{"formula": "Ni4Co5Cr2", "sg": "C2/m, monoclinic", "xc": "r2SCAN", "nearest neighbours (Co–Co) [Å]": 2.44, "nearest neighbours (Co–Ni) [Å]": 2.44, "nearest neighbours (Ni–Ni) [Å]": 2.44, "nearest neighbours (Cr–Ni) [Å]": 2.49}